Calculated properties

second transition state of In-N bond breaking during aqueous etching of InN with HBr (modeled by the InCl₂(H₂O)-NH₂ cluster), 3 further explicit waters, etchant at 1 mol/L, its parts already together, a path on which the metal first binds the new group; at this point: In-N breaks; ωB97M-V/SMD//B3LYP-D4; Wiberg bond order (WBO) of the indium–nitrogen bond to the leaving group: 0.09; IAO atomic charge at the In centre: 1.14 e; net atomic charge of the leaving N from IAO population analysis: -0.84 e
intermediate minimum along the reaction coordinate for In–N scission by HCl in the water-solvated InN model cluster InCl₂(H₂O)-NH₂, 3 further explicit waters, etchant at 1 mol/L, its parts already together, a path on which the metal first binds the new group; at this point: with the bond whole and a new group other than water on the metal; ωB97M-V/SMD//B3LYP-D4; Wiberg bond order (WBO) of the indium–nitrogen bond to the leaving group: 0.33; IAO atomic charge at the In centre: 1.22 e; net atomic charge of the leaving N from IAO population analysis: -0.81 e
intermediate minimum along the reaction coordinate for In–N scission by HF in the water-solvated InN model cluster In(OH)₂(H₂O)-NHIn(OH)₂(H₂O), 3 further explicit waters, etchant at 1 mol/L, a path on which the metal first binds the new group; at this point: with the bond whole and a new group other than water on the metal; ωB97M-V/SMD//B3LYP-D4; Wiberg bond order (WBO) of the indium–nitrogen bond to the leaving group: 0.44; IAO atomic charge at the In centre: 1.57 e; net atomic charge of the leaving N from IAO population analysis: -1.00 e; Wiberg index of the In–F bond just formed: 0.41
second transition state of In-N bond breaking during aqueous etching of InN with HCl (modeled by the In(OH)₂(H₂O)-NH₂ cluster), 3 further explicit waters, etchant at 1 mol/L, its parts already together, a path on which the metal first binds the new group; at this point: In-N breaks; ωB97M-V/SMD//B3LYP-D4; Wiberg bond order (WBO) of the indium–nitrogen bond to the leaving group: 0.11; IAO atomic charge at the In centre: 1.48 e; net atomic charge of the leaving N from IAO population analysis: -0.84 e
second transition state for cleavage of the In–N bond in the InN cluster model In(OH)F(H₂O)-NHIn(OH)₂(H₂O) by HF₂⁻ in water, 3 further explicit waters, etchant at 1 mol/L, a path on which the metal first binds the new group; at this point: In-F forms; ωB97M-V/SMD//B3LYP-D4; Wiberg bond order (WBO) of the indium–nitrogen bond to the leaving group: 0.44; IAO atomic charge at the In centre: 1.60 e; net atomic charge of the leaving N from IAO population analysis: -1.00 e; Wiberg index for the partially formed In-F bond: 0.08